DFT results

We ran r²SCAN on a (010)-oriented slab of Ni2GaP (roughly 8 angstroms thick, using the ordered phase's crystallographic axes) and found that its calculated band gap Eg is 0.00 eV.

When neutral antisite copper on the aluminum sublattice (site 3 of 3) in CuAl5 (P-3m1, #164) (24-atom supercell) is calculated with PBEsol, the density of electronic states g(E) within roughly 0.4 eV on either side of the Fermi level is 0.403 states/eV per atom.

We ran r²SCAN on the (010) surface plane of Ti5NbCo6 (Immm, #71) (9.7 Å thick) and found that its calculated band gap Eg is 0.00 eV.

When an indium-on-tin substitution in Hf2ZrSnSe8 (P3m1, #156) (substituted fraction x = 1/4) is calculated with HISS (remark: doubtful), the net spin magnetic moment per cell is 1 Bohr magnetons.

We ran PBEsol on substitutional rhenium in Pd (x_Re = 6.25%) and found that its density of electronic states g(E) within roughly 0.4 eV on either side of the Fermi level is 1.267 states/eV per atom.

When BaAu2O2 (Fddd, #70) is calculated with r²SCAN (remark: doubtful), the c-axis lattice parameter is 10.61 Å.

We ran LDA on the (100) surface of CaYAgS3 (P21/m) (21.9 Å film) and found that its calculated smallest valence-to-conduction band gap at the same k-point is 0.743 eV.

When a neutral Zn vacancy (site 1 of 5) in CdZn5S5Te (P3m1) (36-atom cell, from the pure elements) is calculated with r²SCAN, the formation energy E_f is 3.91 eV.

We ran PBEsol on Cu substituting for Ge in a sheet of Ge2AlTaO6 (1 in 6) (remark: doubtful) and found that its work function is 5.86 eV.

We ran HSE06 on the neutral hydrogen interstitial in CdHgZn4S6 (P3m1, #156) (36-atom simulation cell, with respect to the elemental phases) (remark: doubtful: it includes the strain energy of another functional's geometry) and found that its formation energy E_f is 2.44 eV.

We ran optPBE-vdW on an iridium-on-molybdenum substitution in BaMoO4 (C2/c, #15) (substituted fraction x = 1/4) and found that its net spin magnetic moment per cell is 1 Bohr magnetons, its largest atomic spin magnetic moment is 0.450 Bohr magnetons and its optical transition energy (median) is 6.752 eV.

We ran HSEsol on MgCdZn2Si2O8 (Pm, #6) and found that its calculated band gap Eg is 3.98 eV.